## Rb2Au3Tl in Pmma
HSEsol results
mass per unit volume: 9.26 g/cc
decomposition energy (negative if stable): -30 meV per atom

## V4Cr2C3H3 in C2/m
DFT-r2SCAN results
mass per unit volume: 5.88 g/cc
decomposition energy (negative if stable): 104 meV per atom
energy of cohesion: 4.94 eV atom⁻¹
density of states at the Fermi level: 0.38 per eV per atom

## KV(SO4)2 in #148
r²SCAN+U results
remark: the magnetic order is undecided
net magnetic moment μ: 0.17 Bohr magnetons per atom

## K3YIr2O9 in #194
DFT-r2SCAN results
V/N: 14.7 Å³ per atom

## FeZr2S4 in #8
DFT-r2SCAN results
mass per unit volume: 4.36 g/cc
decomposition energy (negative if stable): 25 meV per atom
energy of cohesion: 5.49 eV atom⁻¹

## BiCl3 in Pnma
DFT-HSE06 results
calculated minimum vertical gap between the valence and conduction bands: 4.53 eV

## Li2CrF6 in P42/mnm
r²SCAN+rVV10 results
formation energy: -3.03 eV atom⁻¹

## TiBe3 in #166
DFT-r2SCAN results
B0: 129 GPa

## CoGaS3 in #36
r²SCAN+rVV10 results
V/N: 20.5 Å³ per atom

## Sr4CaPtHg2 in #69
DFT-r2SCAN results
V/N: 33.8 Å³ per atom

## MnIrPt in I4mm
DFT-r2SCAN results
V/N: 14.2 Å³ per atom

## Al7C3N3 in #186
DFT-r2SCAN results
mass per unit volume: 3.08 g/cc
decomposition energy (negative if stable): 110 meV per atom
energy of cohesion: 5.56 eV atom⁻¹
density of states at the Fermi level: 0.10 per eV per atom
experiment: density 3.046 g/cm³

## CsHSO4 in #2
r²SCAN+rVV10 results
calculated bandgap energy: 6.18 eV

## Na7Lu7Cd2O16 in P222
DFT-HSE06 results
V/N: 12.9 Å³ per atom

## Lu2AgCuSe4 in #10
r²SCAN+rVV10 results
formation energy: -1.34 eV atom⁻¹

## BaY2MgO5 in #71
DFT-HSE06 results
calculated bandgap energy: 4.48 eV

## RbNaO in #166
r²SCAN+rVV10 results
mass per unit volume: 3.31 g/cc
decomposition energy (negative if stable): 66 meV per atom
energy of cohesion: 2.81 eV atom⁻¹

## RbCaLuSe3 in #11
r²SCAN+rVV10 results
V/N: 28.1 Å³ per atom

## KNa5O3 in #164
DFT-r2SCAN results
formation energy: -1.31 eV atom⁻¹

## CrTiP2N6 in #15
DFT-r2SCAN results
mass per unit volume: 4.26 g/cc
energy of cohesion: 5.12 eV atom⁻¹

## La2MgP2 in I4/mmm
DFT-r2SCAN results
formation energy: -1.32 eV atom⁻¹

## MgSnF6 in #148
DFT-r2SCAN results
mass per unit volume: 3.98 g/cc
decomposition energy (negative if stable): -94 meV per atom
energy of cohesion: 4.45 eV atom⁻¹

## AgBO2 in #122
DFT-r2SCAN results
net magnetic moment μ: 0.00 Bohr magnetons per atom

## Cs2NaLaAs2 in #72
mBJ results
calculated difference between the lowest direct gap and the fundamental band gap in mBJ: 0.02 eV

## RbAuBr4 in #15
DFT-PBE results
net magnetic moment μ: 0.00 Bohr magnetons per atom

## YIr2PtGa2 in #65
DFT-r2SCAN results
formation energy: -0.81 eV atom⁻¹

## Ta8PdSe in #129
DFT-PBE results
V/N: 18.6 Å³ per atom

## Ti2Sb in #194
DFT-PBEsol results
net magnetic moment μ: 0.00 Bohr magnetons per atom

## MnO(OH) in #33
r²SCAN+U+rVV10 results
remark: the magnetic order is undecided
net magnetic moment μ: 1.00 Bohr magnetons per atom

## Al9O3N7 in #160
DFT-r2SCAN results
modulus of elasticity in shear: 124 GPa
modulus of elasticity in tension: 311 GPa

## ScTa4B4C in #71
DFT-PBE results
calculated bandgap energy: 0.00 eV

## Mn3CrO6 in Ia-3
r²SCAN+U results
V/N: 10.4 Å³ per atom